First-principles data

Q: What does r2SCAN give for Pt2B (P63/mmc)?
A: The volume per atom is 13 A^3/atom.

Q: What does r2SCAN give for tetragonal Rh4NiLa2Sb3 (P-4m2, No. 115)?
A: The Rh 4d PDOS per atom integrated over occupied states is 8.5, the normalized first moment of the occupied Rh 4d projected density of states about EF is -2.66 eV, the Sb 5s PDOS per atom integrated over occupied states is 1.5, the normalized first moment of the occupied Sb 5s projected density of states about EF is -10.28 eV, the Sb 5p PDOS per atom integrated over occupied states is 3.3 and the normalized first moment of the occupied Sb 5p projected density of states about EF is -3.83 eV.